Simulation summary

PET-OMat-S (machine-learned potential) gives Hg7S5SeTe (R3m) an atomic volume of 28.8 Å³/atom.
rMS-RPBEl gives tetragonal Ge4 Lu1 Ti1 Zr4 (P4/m) a N(E) within ~0.2 eV of EF of 0.927 states/eV per atom.
PBEsol predicts that monoclinic Cr1 Mg2 N3 (C2/c) (on the lattice of Mg2WN3) has a N(E) within ~0.4 eV of EF of 0.338 states/eV per atom, a spin polarization ratio near the Fermi energy of 91.14 % and a largest local spin magnetic moment μ_spin of 0.934 μB.
HSE06 predicts that InZnI3 (C2/m) has a theoretical band-gap energy of 3.35 eV.
PBEsol predicts that tetragonal Al8 Cu4 Lu1 (I4/mmm) has an atomic volume of 14.7 Å³/atom.
PBEsol gives hexagonal Al1 Ti1 Zn1 (P6_3/mmc) (remark: doubtful) a N(E) within ~0.2 eV of EF of 0.509 states/eV per atom.
r2SCAN+SOC predicts that rhombohedral Ni1 Rh3 (R-3m) has a magnetic moment of 0.27 μ_B/atom.
HSE06 predicts that AuAgCl6 (P312) (remark: doubtful) has a theoretical band-gap energy of 0.79 eV.
MS-B86bl predicts that tetragonal Ru1 Ta1 (P4/mmm) (at 8 GPa) has a N(E) within ~0.2 eV of EF of 0.937 states/eV per atom and an average Fermi velocity of 5.226 10⁵ m/s.
HSE06 predicts that monoclinic Ag2 Hg1 S2 Se2 Sn1 (C2) has a lowest photon energy hν with α ≥ 10 μm⁻¹ of 2.005 eV, a power reflection coefficient at 589 nm of 26.93 %, a refractive index at a wavelength of 589 nm of 3.043, an extinction coefficient k at 589 nm of 0.559, a refractive index at a wavelength of 193 nm of 2.264 and an extinction coefficient k at 193 nm of 1.401.
PBEsol gives Pd6SbTe2 (I4mm) (at 2.5 GPa) a N(E) within ~0.2 eV of EF of 0.591 states/eV per atom.
r²SCAN predicts that orthorhombic Ir1 O8 Ti2 W1 (Cmm2) (-1.5% uniaxial strain along [001]) has a N(E) within ~0.4 eV of EF of 0.185 states/eV per atom, an E(ε) − E(0) of 2.100 meV per atom and a σ_uniaxial (tensile > 0) of -4.033 GPa.